Calculated properties

## MoRh<sub>3</sub>/ZnSe(001) interface
r²SCAN with HSE06 band edges results
remark: this method failed its lab check
electron Schottky barrier: 1.60 eV
hole Schottky barrier: 0.69 eV

## PtSi/Si(111) interface, with interfacial Pd
r²SCAN with HSE06 band edges results
remark: this method failed its lab check
electron Schottky barrier: 0.65 eV
hole Schottky barrier: 0.47 eV

## ScNi<sub>2</sub>/GaP(001) interface
r²SCAN with HSE06 band edges results
remark: this method failed its lab check
electron Schottky barrier: 1.02 eV
hole Schottky barrier: 1.22 eV

## R-3m Bi(0001) on P63/mmc GaSe(0001)
r²SCAN+rVV10 with HSE06 band edges results
remark: this method failed a lab check: a barrier's change between two metals on one substrate
electron Schottky barrier: 0.20 eV
hole Schottky barrier: 1.60 eV

## Co(0001)/GaN(10−10) (wurtzite structure)
r²SCAN+rVV10 with HSE06 band edges results
electron Schottky barrier: 1.35 eV

## TiAl(001) [P4/mmm] on HfZrO<sub>4</sub>(101) [P-1] [baddeleyite (-101)]
r²SCAN+rVV10 with HSE06 band edges results
remark: this method failed a lab check: a barrier's change between two metals on one substrate
electron Schottky barrier: 0.65 eV
hole Schottky barrier: 4.72 eV

## PtSi(101) [Pnma] on AlInAs<sub>2</sub>(100) [P-4m2] [zincblende (110)]
r²SCAN+rVV10 with HSE06 band edges results
remark: this method failed a lab check: a barrier's change between two metals on one substrate
electron Schottky barrier: 0.64 eV
hole Schottky barrier: 0.76 eV

## Sn(100) [I4<sub>1</sub>/amd] on Ba<sub>2</sub>In<sub>2</sub>O<sub>5</sub>(100) [Ima2]
r²SCAN+rVV10 with HSE06 band edges results
remark: this method failed a lab check: a barrier's change between two metals on one substrate
electron Schottky barrier: 0.08 eV
hole Schottky barrier: 2.10 eV

## Rh on 4H-SiC(000-1)
r²SCAN with HSE06 band edges results
remark: this method failed its lab check
electron Schottky barrier: 1.21 eV
hole Schottky barrier: 1.92 eV

## Co<sub>2</sub>FeSi(110) [Fm-3m] on InGaP<sub>2</sub>(100) [P-4m2] [zincblende (110)]
r²SCAN+rVV10 with HSE06 band edges results
remark: this method failed a lab check: a barrier's change between two metals on one substrate
electron Schottky barrier: 0.28 eV
hole Schottky barrier: 1.50 eV

## AgMg(110)/AlF<sub>3</sub>(11−20) (rhombohedral trifluoride structure)
r²SCAN+rVV10 with HSE06 band edges results
electron Schottky barrier: 2.30 eV

## Rh(111)/ZnO(10−10) (wurtzite structure)
r²SCAN+rVV10 with HSE06 band edges results
electron Schottky barrier: 0.46 eV

## NbSi<sub>2</sub>(0001) [P6<sub>2</sub>22] on Cs<sub>2</sub>TeCl<sub>6</sub>(111) [Fm-3m]
r²SCAN+rVV10 with HSE06 band edges results
remark: this method failed a lab check: a barrier's change between two metals on one substrate
electron Schottky barrier: 1.05 eV
hole Schottky barrier: 2.14 eV

## PrMg<sub>2</sub>(111) [Fd-3m] on MgV<sub>2</sub>O<sub>6</sub>(201) [C2/m]
r²SCAN+rVV10 with HSE06 band edges results
remark: this method failed a lab check: a barrier's change between two metals on one substrate; 4f levels left out
electron Schottky barrier: 0.41 eV
hole Schottky barrier: 3.57 eV

## 1L WSe<sub>2</sub>/Cd(0001) interface
r²SCAN+rVV10 with HSE06 band edges results
remark: this method failed a lab check: a barrier's change between two contacts, against spectra
electron Schottky barrier: 0.477 eV
hole Schottky barrier: 1.272 eV

## Ni<sub>2</sub>Ga<sub>3</sub>/Si(001) interface
r²SCAN with HSE06 band edges results
remark: this method failed its lab check
electron Schottky barrier: 0.55 eV
hole Schottky barrier: 0.57 eV

## Gd<sub>3</sub>Si<sub>5</sub>/ZnTe(110) interface
r²SCAN with HSE06 band edges results
remark: this method failed a lab check: a barrier's change between two contacts on one III–V crystal; this method failed a lab check: a barrier's change between two nitrides or other such compounds on Si or Ge; 4f levels left out
electron Schottky barrier: 1.19 eV
hole Schottky barrier: 0.77 eV

## Rh2Ge on Ga2AsP(110)
r²SCAN with HSE06 band edges results
remark: this method failed a lab check: a barrier's change between two contacts on one III–V crystal; this method failed a lab check: a barrier's change between two nitrides or other such compounds on Si or Ge
electron Schottky barrier: 1.06 eV
hole Schottky barrier: 0.74 eV

## TiPt<sub>3</sub>/SiGe(001) interface
r²SCAN with HSE06 band edges results
remark: this method failed its lab check
electron Schottky barrier: 0.64 eV
hole Schottky barrier: 0.40 eV

## NbSi2 on AlGaN2(000-1)
r²SCAN with HSE06 band edges results
remark: this method failed its lab check
electron Schottky barrier: 0.99 eV
hole Schottky barrier: 3.20 eV

## YC2 on 6H-SiC(0001)
r²SCAN with HSE06 band edges results
remark: this method failed its lab check
electron Schottky barrier: 0.83 eV
hole Schottky barrier: 2.07 eV

## YSn<sub>3</sub>/Ge(001) interface
r²SCAN with HSE06 band edges results
remark: this method failed its lab check
electron Schottky barrier: 0.34 eV
hole Schottky barrier: 0.31 eV

## Ir(111)/YF<sub>3</sub>(001) (β-YF3 structure)
r²SCAN+rVV10 with HSE06 band edges results
electron Schottky barrier: 5.10 eV

## Ag(111)/BaO-terminated BaTiO<sub>3</sub>(001) (cubic perovskite structure)
r²SCAN+rVV10 with HSE06 band edges results
electron Schottky barrier: 1.95 eV